Calculated properties

crystal & system & method & remark & result \\
\hline
single CuInP$_{2}$S$_{6}$-type layer of AgInP$_{2}$Se$_{6}$ & polarization down, relaxed from polar initial positions & HSE06 on r2SCAN+rVV10 geometries & not checked against measurements; it has no polar well & calculated band gap E$_{g}$ 1.85 eV \\
tetragonal (P42/nmc) ZrO2 with Si on 6.25% of the cation sites and Sn on 6.25% of the cation sites & stress-free, one quasi-random Zr28Si2Sn2O64 cell & HSE06 on r2SCAN+rVV10 geometries & not checked against measurements & calculated band gap E$_{g}$ (counting any defect levels) 5.23 eV \\
Zn/Ti co-substituted AlN in the layered hexagonal phase, kept flat, with cation-site fractions of 16.7% and 16.7%, respectively & epitaxially strained to the (0001) plane of the wurtzite phase at +2% biaxial strain, single Al$_{32}$Zn$_{8}$Ti$_{8}$N$_{48}$ SQS & DFT-r2SCAN & the same calculation in HSE06 missed its lab check & calculated band gap E$_{g}$ (counting any defect levels) 0.41 eV \\
heterobilayer of antiparallel GaSe-type AlSe stacked on PtSe$_{2}$ in the AbC AccA configuration & stacking written from the bottom layer up, anion sites capitalized, lattice mismatch fully accommodated by strain & HSE06 on r2SCAN+rVV10 geometries & not checked against measurements & calculated band gap E$_{g}$ 1.84 eV \\